Simulation summary

Compound, Symmetry, Method, Result
Ni₇GaAs₂Te₂, #139, r2SCAN meta-GGA, interband contribution to ε2 at 0.5 eV 44; interband contribution to ε2 at 0.75 eV 54; interband contribution to ε2 at 1 eV 67; interband contribution to ε2 at 1.25 eV 45; interband contribution to ε2 at 1.5 eV 29; interband contribution to ε2 at 2 eV 18
ScGaO₃, #148, r2SCAN meta-GGA, conduction-band effective mass parallel to the ab plane 2.1 m₀; electron effective mass along c 3.6 m₀
LaRhIn, #11, r2SCAN meta-GGA, plasma energy 2.60 eV; rms Fermi velocity ⟨v_F²⟩^(1/2) 3.11 ×10⁵ m/s; figure of merit ρ0λ 24.3 ×10⁻¹⁶ Ω m²; plasma frequency along the direction where it is lowest 1.76 eV; largest principal plasma frequency 3.68 eV; ρ0λ along the best axis 12.6 ×10⁻¹⁶ Ω m²
YPbH, #187, r2SCAN meta-GGA, plasma energy 5.13 eV; rms Fermi velocity ⟨v_F²⟩^(1/2) 9.60 ×10⁵ m/s; figure of merit ρ0λ 18.1 ×10⁻¹⁶ Ω m²; plasma frequency along the direction where it is lowest 2.49 eV; largest principal plasma frequency 6.04 eV; ρ0λ along the best axis 13.1 ×10⁻¹⁶ Ω m²